DFT results

With ωB97M-V/SMD//B3LYP-D4, we obtain for the first transition state in the aqueous cleavage of the Ge-Ge bond of Ge(OH)-Ge at a corner of a ten-atom cage cut from germanium and capped with H, as on a (111) face (a cluster model of germanium) by HF2⁻ (3 further explicit waters, etchant at 1 mol/L, associative path; at this point: Ge-F forms and H transfer) a Ge-Ge Wiberg bond order (bond to the leaving group) of 0.87, an intrinsic atomic orbital charge on the central Ge of 0.56 e, an intrinsic atomic orbital charge on the leaving Ge of 0.04 e and a Ge-F Wiberg bond order (forming bond) of 0.20.
Calculations on the first intermediate in the aqueous cleavage of the Ge-Ge bond of GeH(GeH3)(OH)-GeH3 (a cluster model of germanium) by NH2O⁻ (3 further explicit waters, etchant at 1 mol/L, associative path; at this point: adduct) with ωB97M-V/SMD//B3LYP-D4 yield a Ge-Ge Wiberg bond order (bond to the leaving group) of 0.95, an intrinsic atomic orbital charge on the central Ge of 0.59 e and an intrinsic atomic orbital charge on the leaving Ge of 0.22 e.